Calculated properties

When a (101) slab of Y₅NiAu₄ (P4/mmm, tetragonal) (film thickness 13.8 Å) is calculated with HISS (remark: doubtful: it includes the strain energy of another functional's geometry), the surface energy is 1.20 J/m2. We ran GGA-PBEsol on the (10-10) surface of Pb3SnS4 (R-3m) (3.6 Å film) and found that its computed smallest direct gap is 0.853 eV. We ran DFT-LDA on a (112̄0) slab of ScCu₄P₂ (R3̄m, rhombohedral) (film thickness 5.9 Å) and found that its work function is 4.78 eV. We ran DFT-LDA on a (101̄0) slab of ScAl₅N₆ (P31m, trigonal) (film thickness 14.3 Å) and found that its ionization energy is 6.15 eV. When a neutral interstitial carbon atom (Cᵢ) in Nb₂WMo (P4/mmm, tetragonal) (32-atom supercell, elemental reference states) is calculated with SOGGA (remark: doubtful: it includes the strain energy of another functional's geometry), the defect formation energy is -0.06 eV. When CsRbCd₂Sb₂ (P4mm, tetragonal) is calculated with MACE-MPA-0 (machine-learned potential), the volume is 37.3 Å³/atom. When a (110) slab of CoNiAs (F4̄3m, cubic) (film thickness 5.7 Å) is calculated with vdW-DF3-opt1, the work function is 4.81 eV. When Fe substituting for Cu in CaCu6O8 (Fm-3m) (1 in 24) is calculated with r2SCAN meta-GGA, the spin polarisation near the Fermi level is 9.50 %, the net spin moment of the cell is 3.082 μB and the largest spin moment on one atom is 2.509 μB. When In₃Ga₃As₂Sb₄ (Cm, monoclinic) is calculated with GGA-PBEsol, the bulk modulus is 50 GPa. When AgBS₂ (P2₁, monoclinic) is calculated with PET-OMat-S (machine-learned potential), the shear modulus (Hill average) is 12.87 GPa, the Young's modulus (Hill average) is 32.86 GPa, the Poisson's ratio (Hill average) is 0.277, the longitudinal speed of sound in a polycrystal is 3.279 km/s, the transverse speed of sound in a polycrystal is 1.821 km/s and the elastic Debye temperature is 224.1 K. We ran SevenNet-0 (machine-learned potential) on Cs₂K₂CdP₂ (R3̄m, rhombohedral) and found that its energy of formation is -0.35 eV/atom. When Ca2Rh2SiGeN2 (P21/m) is calculated with GGA-PBEsol, the computed band gap is 0.00 eV. We ran GGA-PBEsol on Ag₇Cu₂ (P3̄m1, trigonal) and found that its density of states within about 0.2 eV of the Fermi level is 0.272 states/eV per atom. We ran r2SCAN-L on Te substituting for P in CrCoP (Pnma) (1 in 8) and found that its density of states within about 0.4 eV of the Fermi level is 0.848 states/eV per atom, its spin polarisation near the Fermi level is 42.03 %, its net spin moment of the cell is 17.22 μB and its largest spin moment on one atom is 2.114 μB. When NaPSe₃ (C2/m, monoclinic) is calculated with GGA-PBEsol (remark: doubtful), the mean electron mass is 0.64 m_e. When a (110) slab of Hf₃Pd₅ (P4/mmm, tetragonal) (film thickness 7.2 Å) is calculated with MACE-MPA-0 (machine-learned potential), the surface energy is 1.37 J/m2. When the (100) surface of Ti2Ta5 (I4/mmm) (4.9 Å film) is calculated with EAM (force field), the surface energy is 2.07 J/m2. When Ta₃TiMo₂Pt₂ (I4mm, tetragonal) is calculated with OFR2 (remark: doubtful: it includes the strain energy of another functional's geometry), the energy of mixing from Ti2MoPt and Ta2MoPt in the P4/mmm structure is -14.76 meV/atom. When stannite-type Ag₂ZnSnS₄ is calculated with GGA-PBEsol, the volume is 22.2 Å³/atom. When MgCu2Zn3O6 (P31m) is calculated with AM05 (remark: doubtful: it includes the strain energy of another functional's geometry), the energy of formation is -1.33 eV/atom. When LaCuP (Cmcm, orthorhombic) is calculated with PET-OMat-S (machine-learned potential), the volume is 20.1 Å³/atom. We ran SevenNet-0 (machine-learned potential) on Hf2Cu2SnSiAsP (I212121) and found that its transverse speed of sound in a polycrystal is 1.999 km/s and its elastic Debye temperature is 262.3 K. We ran r2SCAN meta-GGA on a neutral vacancy on the aluminum sublattice (VAl) (site 2 of 6) in Al₆As₅Sb (Pm, monoclinic) (calculated in a cell of 24 atoms) and found that its mean outward shift of the defect site's first shell of neighbours is -0.037 Å and its largest shift of a host atom is 0.188 Å. We ran r2SCAN meta-GGA on a (100) slab of Cs₃ReO₄ (I4̄2m, tetragonal) (film thickness 13.4 Å) and found that its ionization energy is 2.93 eV. When TiMnO4 (P2/c) is calculated with GGA-PBEsol (remark: not the ground state; without LO-TO splitting), the top optical phonon is 759 cm-1. We ran PET-OMAD-S (machine-learned potential) on V₂WSi₂ (P4/mbm, tetragonal) and found that its bulk modulus is 209 GPa. When Au substituting for Pt (next to 6 Fe, 6 Mn, 1 Pd and 1 Pt) in Mn3Fe6Pt2Pd (Pmm2) (1 in 4) is calculated with MGGAC, the density of states within about 0.4 eV of the Fermi level is 0.580 states/eV per atom, the spin polarisation near the Fermi level is -51.32 %, the net spin moment of the cell is 60.78 μB and the largest spin moment on one atom is 3.966 μB. We ran PBEsol+DMFT on a neutral vacancy on the carbon sublattice (v_C) (site 2 of 4) in Hf₆VC₇ (C2/m, monoclinic) (calculated in a cell of 42 atoms) and found that its largest lasting moment of a d shell in the paramagnet is 0.164 μB and its largest instantaneous moment of a d shell is 1.745 μB. We ran r2SCAN+rVV10 on a (101̄1) slab of Mn₃Ga₄ (R3̄m, rhombohedral) (film thickness 7.1 Å) and found that its net moment is 1.56 μB/atom. We ran MACE-MPA-0 (machine-learned potential) on PdAuAl₄ (P4/mmm, tetragonal) and found that its shear modulus (Hill average) is 41.02 GPa, its Young's modulus (Hill average) is 109.2 GPa, its elastic constant C11 is 163.2 GPa, its elastic constant C12 is 70.62 GPa, its elastic constant C13 is 87.65 GPa and its elastic constant C33 is 150.5 GPa. We ran HSE06 hybrid DFT on MgCu2 (P63/mmc) and found that its density of states within about 0.4 eV of the Fermi level is 0.287 states/eV per atom. We ran r2SCAN meta-GGA on a (101̄0) slab of ZrCrGe (P6̄2m, hexagonal) (film thickness 5.8 Å) (remark: doubtful: it includes the strain energy of another functional's geometry) and found that its surface energy is 2.22 J/m2.